Simulation summary

Calculations on a Dy1 O4 U1(331) slab [Fd$\bar{3}$m] with DFT-r2SCAN (remark: may be polar) yield a surface formation energy of 1.14 J m-2.
With DFT-r2SCAN, we obtain for a Hf3 Ru4 Ta1(321) slab [Im$\bar{3}$m] a surface formation energy of 2.52 J m-2.
Calculations on a Ni1 Sb1 Zn1(110) slab [F$\bar{4}$3m] (no spin) with DFT-r2SCAN yield a surface formation energy of 1.04 J m-2.
Calculations on a 1T-SnSe$_2$(0001) slab [P$\bar{3}$m1] with r²SCAN+rVV10 yield a surface formation energy of 0.14 J m-2.
Calculations on the (001) surface of CuInHfS4 [P4122] with r²SCAN+rVV10 yield a surface formation energy of 0.67 J m-2.
Calculations on an Ag1 Hg1 Pd4 Y1(010) slab [Cmmm] with DFT-r2SCAN yield a surface formation energy of 0.78 J m-2.
With DFT-r2SCAN, we obtain for a B7 Sc2 W5(151) slab [Cmcm] a surface formation energy of 2.83 J m-2.
Calculations on an Ag2 Sb1 Y4(211) slab [I$\bar{4}$2d] with r²SCAN+rVV10 yield a surface formation energy of 1.19 J m-2.